Computed values

r2SCAN+rVV10 run on AcLuSe₃ (Cmcm, #63) finished: reciprocal of the direction-averaged inverse hole effective mass = 0.432 m_e
PBEsol run on ordered Hg₀.₃₇₅Mg₀.₆₂₅S₀.₆₂₅Se₀.₃₇₅ (P3m1, #156) (remark: without LO-TO splitting) finished: highest phonon wavenumber at q = 0 (without LO–TO splitting) = 379 cm⁻¹
r2SCAN+D3(BJ) run on Fr₂RhF₅ (P4/mmm, #123), under biaxial strain of -3% in the (001) plane finished: magnetic moment = 0.00 μ_B/atom
r2SCAN+D3(BJ)-ATM run on Ba₃SiSeS₃O (R3m, #160) finished: electron effective mass = 0.72 m_e